First-principles data

- monoclinic Ge2 Hf1 O8 Zr1 (Cm), under 20 GPa: SevenNet-l3i5 (machine-learned potential) cell volume per atom 11 Å3/atom
- hexagonal Ag1 O2 Y1 (P6<sub>3</sub>/mmc): r2SCAN cell volume per atom 16 Å3/atom
- tetragonal Cu1 Ge2 Pd1 Sc1 (I-4m2), (001) plane strained biaxially by -2.4%: WC theoretical band-gap energy 0.0 eV
- Ba3GeN (Pm-3m): vdW-DF-cx density of states N(E) averaged over approximately E<sub>F</sub> ± 0.2 eV 1.384 states/eV per atom
- monoclinic Br1 Cl2 O1 Sb1 (C2/m): rVV10 average electron effective mass 0.76 m0
- orthorhombic Cd3 Mg1 S2 Te2 (Fmm2): AM05 m<sub>h</sub>* (harmonic average over directions) 0.279 m0, isotropic shear modulus μ (Hill approximation) 14.91 GPa, Young's modulus (Voigt–Reuss–Hill average) 40.38 GPa, highest Gamma-point phonon wavenumber of the calculated cell 314.2 cm-1, mixing energy relative to MgCd<sub>3</sub>Te<sub>4</sub> and MgCd<sub>3</sub>S<sub>4</sub> in the I-42m structure 39.84 meV atom⁻¹, VRH Poisson's ratio 0.353
- HfZr4Cu (P4/mmm): LAK (remark: doubtful: it includes the strain energy of another functional's geometry) formation energy 0.0 eV per atom
- VSi2 (P6222), on the lattice of HfSi2: r2SCAN (remark: without LO-TO splitting) highest phonon wavenumber at q = 0 (without LO–TO splitting) 277 cm-1
- AgInSeS (I212121): r2SCAN+D4 (remark: doubtful: it includes the strain energy of another functional's geometry) mixing energy relative to AgInSe<sub>2</sub> and AgInS<sub>2</sub> in the I-42d structure 2.234 meV atom⁻¹
- cubic Mn1 O4 Zn3 (P-43m): HSE06 bulk modulus K 138 GPa
- TaTiNbAu (P4mm), on the lattice of HfTiNbAu: r2SCAN average distance from each atom to its closest neighbor 2.841 Å, Ta-site bond length averaged over the 14 nearest neighbours 3.070 Å
- trigonal Be1 H1 P1 Sr1 (P3m1), at the lattice parameters of CaBePH: TASK theoretical E<sub>g</sub>^dir 3.272 eV
- CGeSi (C2/m): HSE06 density of states N(E) averaged over approximately E<sub>F</sub> ± 0.2 eV 0.028 states/eV per atom
- Y2RuNiZn (Imm2), +2% biaxial strain in the (001) plane: MACE-MPA-0 (machine-learned potential) cell volume per atom 20 Å3/atom
- monoclinic Al2 B2 Ga1 P5 (Cm): LDA cell volume per atom 16 Å3/atom
- Al2GeSe (I-42d): PBEsol lowest ω<sub>opt</sub>(Γ) (< 0 if imaginary) 79.06 cm-1, Tr(κ<sub>L</sub>)/3 at 300 K 19.48 W/m·K, κ<sub>L</sub> (⊥ c, 300 K) 19.81 W/m·K, c-axis lattice thermal conductivity at 300 K 18.82 W/m·K, Tr(κ<sub>L</sub>)/3 at 300 K with zero isotopic mass variance 20.40 W/m·K
- Sr2ZnCd3Al2Si2 (C2): HSE06 density of states N(E) averaged over approximately E<sub>F</sub> ± 0.2 eV 0.212 states/eV per atom
- tetragonal Ga1 Hf1 Mo1 Zr1 (P4mm): SevenNet-0 (machine-learned potential) (remark: without LO-TO splitting) highest phonon wavenumber at q = 0 (without LO–TO splitting) 171 cm-1
- orthorhombic Al1 V2 (Cmcm), under 3 GPa: HSE06 theoretical band-gap energy 0.0 eV
- tetragonal Sn2 Zr1 (I4/mcm): vdW-DF2 cell volume per atom 29 Å3/atom
- orthorhombic F1 Ge1 La1 N2 (Cmcm), uniaxial [100] strain of -2.4%: HSE06 lowest ω<sub>opt</sub>(Γ) (< 0 if imaginary) 56.57 cm-1
- rhombohedral Ga3 O8 Sc1 Zn2 (R-3m): PBEsol cell volume per atom 11 Å3/atom
- NaGeCl3 (R3c), +1.5% biaxial strain in the (0001) plane: r2SCAN elastic strain energy 0.612 meV atom⁻¹, average in-plane stress (tensile positive) 0.215 GPa
- tetragonal Pb3 Sb1 Y4 Zr4 (I4mm): PET-MAD-S 1.6 (machine-learned potential) cell volume per atom 27 Å3/atom